Calculated properties

1. clean (111) surface of copper, reaction HfCl4 → HfCl3* + Cl* at a full inhibitor layer of pyrrole (bound by pyrrole → C4H4N* + ½ H2; 4.0 per nm²), in-plane cell area 1.48 nm²: rev-vdW-DF2//r²SCAN+rVV10 (remark: not checked against measurements; the inhibitors move aside, over an unknown barrier) ΔE_rxn (separated reactants → adsorbed products) -0.78 eV
2. the gas-phase ion-pair formation e⁻ + IrMeF → IrMe⁺ + F⁻ + e⁻: r²SCAN-D4//ωB97X-D3(BJ) (remark: not checked against measurements; a ground state's spin is unsure) thermodynamic threshold (T = 0 K) 9.23 eV
3. GaN, Si_Ga, charge +1, atom: Ga with 4 N at 1.94 to 2.01 Å, 3.2 Å from the defect: HSE06 ΔSCF on r²SCAN geometries (remark: such values missed their lab check, which had only other elements) ΔE_B(Ga 2p) relative to the perfect crystal 0.54 eV
4. Al + Ga system (two neutral atoms in free space), lowest state found, positive when the dipole vector (− to +) points toward Ga: scalar-relativistic r²SCAN μ(R = 0.5 Å) 1.62 D, μ(R = 0.6 Å) 0.70 D, μ(R = 0.7 Å) -0.67 D, μ(R = 0.8 Å) -0.31 D, μ(R = 0.9 Å) -0.35 D, μ(R = 1 Å) -0.43 D
5. adsorbed Ru(PF3) on Ru(0001) with preadsorbed CO at 5.9 per nm², slab cell with a surface area of 1.02 nm²: rev-vdW-DF2 (remark: this method missed its lab check on clean surfaces) energy of formation from Ru(s), HF(g), PH3(g) and H2(g) -1.48 eV
6. Si + Sn system (two neutral atoms in free space), lowest-lying state found, rV(r)/(Z_1Z_2) in atomic units: scalar-relativistic r²SCAN (remark: not checked against measurements) V(r)/[Z₁Z₂e²/(4πε₀r)] at a separation of 2.2 Å -0.000527
7. ZnO, As_O, ground-state configuration in each charge state: r²SCAN (remark: not checked against measurements) lowest principal value of the force dipole tensor at defect charge q = -1, Fermi level at the top of the valence band (positive when it dilates the crystal) 14.0 eV, P_2 (principal elastic dipole components ordered P_1 ≤ P_2 ≤ P_3, positive = expansive), q = -1, E_F = E_VBM 14.0 eV, largest eigenvalue of the defect force-dipole tensor at charge -1, with the Fermi level at the valence band edge (positive when the defect expands the lattice) 14.6 eV
8. CuAu-I ordered InGaAs2 [P-4m2], V_Ga, μ_tot(q = -2) = 1 μB, μ_tot(q = -3) = 0 μB: r²SCAN (remark: one charge would lose its carrier to a band) offset ΔQ of the potential energy curve minima for charge states -2 and -3 2.42 amu^½ Å, max. atomic displacement, -2/-3 0.13 Å
9. amorphous 1:2:1 indium-gallium-zinc oxide, In atom (bonded to 5 O; 3.75 Å from the defect) at an O vacancy (charge +2; the missing O was bonded to 1 In and 2 Ga; nearest metals In at 1.8 Å, Ga at 1.9 Å, Ga at 2.2 Å, Ga at 3.5 Å and Zn at 3.7 Å): r²SCAN (remark: not checked against measurements; a learned potential made the glass; includes a lasting rearrangement of the glass; without the cell's charged background, about 0.2 eV higher per unit of positive charge; with the core hole its sign may differ) ΔE_B(In 1s, initial state) with respect to the pristine-film In average 0.11 eV, ΔE_B(In 1s, initial state) with respect to the same site in the defect-free cell 0.08 eV
10. amorphous SiO2 bearing 4.1 OH groups per square nanometer, surface Si atom (bonded to 3 O, and to C of the adsorbate; 3.5 Å below the adsorbate-free surface's top heavy atom) beside reacted AlMe2(OiPr) (split into C4H10AlO (on O) and CH3 (on Si)), adsorbate coverage of 0.69 per nm²: r²SCAN on r²SCAN+rVV10 geometries (remark: one small patch, and a learned potential made the glass; the surface is metastable, as it has a lower form; other products may be lower) ground-state QTAIM charge of Si 3.13 e, Bader charge of Si with the core hole (hole charge included) 3.02 e
11. β-Si3N4(0001) with surface group densities of 6.0 nm⁻² for NH2 and 6.0 nm⁻² for NH, etch step (*N)2(*NH)Si(OH) + HF(g) → (*N)2SiF(OH)···*NH2 (HF adding across the Si-N back bond (to *NH)), A_cell = 1.50 nm²: r²SCAN+rVV10 vibrational zero-point correction to ΔE‡ with respect to the pre-reaction adsorption complex 0.03 eV, ΔZPE (separated reactants → TS) 0.11 eV, ZPE correction to the reactant adsorption energy 0.08 eV, vibrational zero-point correction to the product energy with respect to the infinitely separated reactants 0.15 eV
12. the gas-phase dissociation ZrMeF3 → ZrF3 + CH3: PBE0-D3(BJ)//ωB97X-D3(BJ) (remark: not checked against measurements) bond strength (BDE, 0 K) 3.09 eV